Crystal & Symmetry & Functional & B$_{0}$ [GPa] \\
\hline
Pd3Zn & I4/mmm & DFT-r2SCAN & 170 \\
Li$_{2}$CuAs & P6$_{3}$/mmc, no. 194 & DFT-r2SCAN & 57 \\
Zr$_{2}$CTe & P6$_{3}$/mmc, no. 194 & r2SCAN+rVV10 & 146 \\
Fe$_{3}$Co$_{4}$Ge & P4/mmm, no. 123 & DFT-r2SCAN & 201 \\
La$_{5}$BiTe$_{4}$ & I4/mmm, no. 139 & r2SCAN+rVV10 & 59 \\
monoclinic lithium manganese(III) oxide & C2/m, no. 12 & DFT-r2SCAN & 112 \\
Hf$_{2}$Cu$_{2}$Ga$_{3}$ & Cmcm, no. 63 & DFT-r2SCAN & 136 \\
ScAsO$_{3}$ & R3m, no. 160 & r2SCAN+rVV10 & 96 \\
Sr2ZnSi & P21/m & DFT-r2SCAN & 35 \\
BiCuTe$_{2}$ & Pnma, no. 62 & DFT-r2SCAN & 36 \\
Y$_{4}$AgSe$_{3}$ & Cmmm, no. 65 & DFT-r2SCAN & 74 \\
Cd$_{4}$GeSe$_{6}$ & Cc, no. 9 & r2SCAN+rVV10 & 38 \\
ordered In$_{0.125}$Ga$_{0.875}$N & Cm, no. 8 & r2SCAN+rVV10 & 191 \\
HfCuGeAs & P4/nmm, no. 129 & r2SCAN+rVV10 & 134 \\
Y$_{3}$Pd & Pnma, no. 62 & r2SCAN+rVV10 & 55 \\
CaPtGa5 & P4/mmm & DFT-r2SCAN & 76 \\